Simulation summary

Within HSE06, the (010) surface of Sc3SiTe2 (space group C2/m) (12.0 Å film) is found to have a vacuum work function of 3.62 eV.
Within HSE06, the (010) surface of Y$_6$N$_5$F (space group #12) (5.2 Å film) is found to have a vacuum work function of 2.64 eV.